Computed values

With LDA, we obtain for YAgS<sub>2</sub> [#10] a calculated energy gap of 1.6 eV.

With PBE0, we obtain for LuZn<sub>3</sub>InO<sub>6</sub> [#160] a calculated energy gap of 3.4 eV.

With LDA, we obtain for RhPt<sub>2</sub>Sn<sub>2</sub> [#164] a calculated energy gap of 0.0 eV.

With PBEsol, we obtain for TiIrZn<sub>2</sub> [#216] a calculated energy gap of 0.0 eV.

Calculations on SrCuSn [#194] with HSE06 yield a calculated energy gap of 0.0 eV.

With r2SCAN, we obtain for TiTa2W [P4/mmm] a calculated energy gap of 0.0 eV.

Calculations on BGa<sub>3</sub>Al<sub>4</sub>N<sub>8</sub> [#156] with DD-PBE0 yield a calculated energy gap of 4.8 eV.

With PBEsol, we obtain for Cs<sub>3</sub>TeO<sub>4</sub>F [#215] a calculated energy gap of 3.1 eV.

With vdW-DF3-opt2, we obtain for SnCd<sub>3</sub>SeTe<sub>3</sub> [#160] (keeping the SnGe<sub>3</sub>SeTe<sub>3</sub> lattice) a calculated energy gap of 0.0 eV.

With evGW0@r²SCAN, we obtain for NbRhSn [#216] (uniaxially strained by +0.75% along [111]) a calculated energy gap of 1.0 eV.

Calculations on BiSbSeTe<sub>2</sub> [#10] (uniaxially strained by -1.5% along [010]) with HSE06+D3(BJ) yield a calculated energy gap of 0.2 eV.

Calculations on Ta<sub>2</sub>NbRh<sub>9</sub> [#164] with r²SCAN+rVV10 yield a calculated energy gap of 0.0 eV.